Calculated properties

Formula  Case  Theory  Remark  Result
Co substituting on the Si site at the (211) twin interface in C11b-type MoSi2  1 solute atom per 0.85 nm²  r2SCAN meta-GGA  not checked against measurements; the solute relaxes over 1 Å off that site  impurity segregation energy at the most favourable site with respect to a substitutional lattice site in bulk MoSi2 (negative = exothermic) -2.00 eV
B on the Si site at the tetragonal MoSi2(110)/TiN(001) coincidence interface  Γ = 1/1.06 atoms/nm², 6:12 interface supercell, twisted by 1.7°, TiN lattice strained 2.7% and -3.8%  DFT (PBEsol)  not checked against measurements; an idealized interface, with no sites tried inside the TiN  impurity segregation energy at the most favourable site with respect to a substitutional lattice site in bulk MoSi2 (negative = exothermic) -0.82 eV
S substituting for Mo at the tetragonal MoSi2(110)/N-terminated WC-type TaN(0001) coincidence interface  solute replacing the most open Mo atom, one per 0.71 nm², 4:9 surface-cell coincidence, 0.1° rotation, strain on TaN 2.8% and 2.5%  r2SCAN meta-GGA  not checked against measurements; an idealized interface, with no sites tried inside the TaN; the solute relaxes over 1 Å off that site  bulk-to-segregation-site energy difference for the solute, substitutional in bulk MoSi2 as reference (negative = exothermic segregation) -3.95 eV